Computed values

formula, system, functional, C-H distance at the transition state (a bond that the reaction forms) [Å], C-C distance at the transition state (a bond that the reaction breaks) [Å], lower bound on the transition state's imaginary frequency [cm-1]
"H-saturated diamond(100)-(2×1) dimer rows, one H per dimer atom", "etch step (*C)2CH2 + H(g) → (*C)CH3 + *C• (H• breaking the C-C back bond; once the site has reacted with 1 H2), lateral cell area of 1.01 nm²", r²SCAN+rVV10, 1.40, 1.84, 1227